Computed values

PBEsol on r2SCAN+rVV10 geometries run on a shorted capacitor of tetragonal (P4mm) PbTiO3 (001) on SrO-ended SrRuO3(001) and under Ir(001), 17 cation planes thick, ending in TiO2, cubic perovskite SrRuO3 and fcc Ir strained to fit the film, abrupt single-domain model, polarized away from the top interface (remark: not checked against measurements; carriers spilled into the film in r2SCAN+rVV10, so barriers and fields reflect a pinned band edge, not the interface) finished: out-of-plane electric field in the film (negative if it opposes the polarization) = -2.2 MV/cm
DD-PBE0 on HSE06 geometries run on alpha-alumina (space group R-3c, rhombohedral), point defect Rhᵢ, defect charge +2, electron spin 1/2, point symmetry close to Ci finished: net spin on all the Al atoms = -0.01 electrons, net spin on all the O atoms = 0.28 electrons, net spin on all the Rh atoms = 0.72 electrons
r2SCAN ΔSCF run on amorphous In-Ga-Zn-O (In:Ga:Zn = 2:3:1), O atom (of a hydroxyl; neighbours Zn at 2.18 Å (which has 6 O), In at 2.20 Å (3 O), In at 2.28 Å (6 O); H at 1.001 Å; 1.0 Å from the defect) at interstitial H (charge -1; as a hydroxyl; nearest metals Zn at 2.2 Å, In at 2.4 Å, In at 2.6 Å, In at 2.8 Å and Ga at 3.3 Å) (remark: a learned potential made the glass; metals trap two of the electrons, and in HSE06 such forms are almost never as stable as charge +1; without the cell's charged background, about 0.2 eV higher per unit of positive charge) finished: core-level O 1s binding-energy shift (relative to its element's mean in the defect-free film) = 0.82 eV
B3LYP-D4/C-PCM with no outer waters run on aqueous [Ru(C3H4N2)2(H2O)4]²⁺, octahedral, singlet, ligand bound by 2 ring N, protonated at ring N ×2; ligand, in any protonation state: pyrazole finished: O-H bond length of the most positive H = 0.972 Å, zero-point energy = 652.8 kJ/mol, coordination number of Ru = 6